First-principles data

[PBEsol] cubic MgZn₃Po₄ [P4̄3m]: volume = 32.4 Å³/atom
[r2SCAN] orthorhombic HgAs₂ [Pna2₁]: volume = 27.6 Å³/atom
[MEAM (force field)] MnFe5Ni2 [P42/mmc]: volume = 11.7 Å³/atom
[PET-MAD-S 1.6 (machine-learned potential)] tetragonal Ba₄Zr₃TiO₁₂ [P4/mmm]: volume = 14.3 Å³/atom